Within r2SCAN, Ca2MnIr4Ge3 (P-4m2) is found to have a worst-axis ρ0λ of 29.4 ×10⁻¹⁶ Ω m².

Mg4Ag3 (R-3) was studied in r2SCAN, where its worst-axis ρ0λ equals 11.4 ×10⁻¹⁶ Ω m².

Within r2SCAN+rVV10, La4IrPTe2 (P2/m) is found to have a worst-axis ρ0λ of 49.7 ×10⁻¹⁶ Ω m².

Within r2SCAN, Ti3RhIr2 (P4/mmm) is found to have a worst-axis ρ0λ of 9.18 ×10⁻¹⁶ Ω m².

Co4Ni8Pt (C2/m) was studied in r2SCAN, where its worst-axis ρ0λ equals 11.3 ×10⁻¹⁶ Ω m² and its spin polarization P of the electric current equals 72 %.

CoCrGeO6 (P42nm) was studied in r2SCAN+U, where its worst-axis ρ0λ equals 544 ×10⁻¹⁶ Ω m² and its spin polarization P of the electric current equals 100 %.

Within r2SCAN, Ru5AlGe4 (P4/mmm) is found to have a worst-axis ρ0λ of 20.1 ×10⁻¹⁶ Ω m².

CeZnGe (P63/mmc) was studied in r2SCAN, where its worst-axis ρ0λ equals 348 ×10⁻¹⁶ Ω m².

Ca3Zn3Si (C2/m) was studied in r2SCAN, where its worst-axis ρ0λ equals 48.2 ×10⁻¹⁶ Ω m².

Within r2SCAN, Au8In2Al (Immm) is found to have a worst-axis ρ0λ of 16.0 ×10⁻¹⁶ Ω m².

Ti4NbC3N2 (R-3m) was studied in r2SCAN, where its worst-axis ρ0λ equals 18.8 ×10⁻¹⁶ Ω m².

PdGe13Si17P (P1) was studied in r2SCAN, where its worst-axis ρ0λ equals 324 ×10⁻¹⁶ Ω m².

Within r2SCAN, LaCo2Zn (R-3m) is found to have a worst-axis ρ0λ of 20.1 ×10⁻¹⁶ Ω m².

Within r2SCAN, La6Al2Ge (P-62m) is found to have a worst-axis ρ0λ of 53.2 ×10⁻¹⁶ Ω m² and a spin polarization P of the electric current of 87 %.

Within r2SCAN, Y2Ir2Al3 (C2/m) is found to have a worst-axis ρ0λ of 23.1 ×10⁻¹⁶ Ω m².

Within r2SCAN, La2AgZn (Pmm2) is found to have a worst-axis ρ0λ of 21.9 ×10⁻¹⁶ Ω m².

Zr6NiPb2 (P-62m) was studied in r2SCAN, where its worst-axis ρ0λ equals 38.8 ×10⁻¹⁶ Ω m².

Within r2SCAN, TmAl (Pbcm) is found to have a worst-axis ρ0λ of 39.9 ×10⁻¹⁶ Ω m².

Within r2SCAN, ordered Sr0.5Ca0.5Pt5 (Pmmm) is found to have a worst-axis ρ0λ of 15.9 ×10⁻¹⁶ Ω m².

Within r2SCAN, SrCoGa5 (P4/mmm) is found to have a worst-axis ρ0λ of 27.5 ×10⁻¹⁶ Ω m².

Ti5Rh6Ge (P2/m) was studied in r2SCAN, where its worst-axis ρ0λ equals 49.9 ×10⁻¹⁶ Ω m².

Within r2SCAN, MgAg8Sn2 (C2/m) is found to have a worst-axis ρ0λ of 15.9 ×10⁻¹⁶ Ω m².

Within r2SCAN, Sc3Pd2Ag3 (P-62m) is found to have a worst-axis ρ0λ of 15.4 ×10⁻¹⁶ Ω m².

ordered Mg0.75Hg0.25 (R32) was studied in r2SCAN, where its worst-axis ρ0λ equals 18.9 ×10⁻¹⁶ Ω m².

YMg14Ga (P-6m2) was studied in r2SCAN, where its worst-axis ρ0λ equals 30.0 ×10⁻¹⁶ Ω m².

Within r2SCAN, Ca3Ir3Ge8 (C2/m) is found to have a worst-axis ρ0λ of 42.1 ×10⁻¹⁶ Ω m².

Within r2SCAN, Au6Zn5Al (C2/m) is found to have a worst-axis ρ0λ of 10.8 ×10⁻¹⁶ Ω m².

Within r2SCAN, Y3RhPt2Zn3 (P-62m) is found to have a worst-axis ρ0λ of 22.7 ×10⁻¹⁶ Ω m².

LaRhAuGa2 (P4/nmm) was studied in r2SCAN, where its worst-axis ρ0λ equals 21.5 ×10⁻¹⁶ Ω m².

Mn2AlO6 (P-31m) was studied in r2SCAN+U, where its worst-axis ρ0λ equals 37.1 ×10⁻¹⁶ Ω m² and its spin polarization P of the electric current equals 100 %.

Within r2SCAN, Hf2Ti4Au3C3 (C2/c) is found to have a worst-axis ρ0λ of 44.0 ×10⁻¹⁶ Ω m².

Y2Ru3IrGe4 (P-4m2) was studied in r2SCAN, where its worst-axis ρ0λ equals 20.8 ×10⁻¹⁶ Ω m².